DFT results

formula & case & method & Hirshfeld charge on the Ru in the product [e] \\
\hline
gas-phase reaction Ru(dmbd)(CO)2 + Si(CH3)(OSiH3)3 → Ru(Si(OSiH3)3)(dmbd)(CH3)(CO)2 & second reactant: a molecular model of a methyl; surface modeled: a low-k organosilicate; dmbd: 2,3-dimethylbutadiene & ωB97X-D3(BJ) & 0.28 \\
the gas-phase oxidative addition Ru(cod)(CO)2 + SiH2Cl2 → RuH(SiHCl2)(cod)(CO)2 & cod: 1,5-cyclooctadiene & ωB97X-D3(BJ) & 0.22 \\